Simulation summary

Formula	Symmetry	Theory	Remark	Hole mass (harmonic mean over directions) [m_e]
TaNbN2	Pc	PBEsol	doubtful	0.175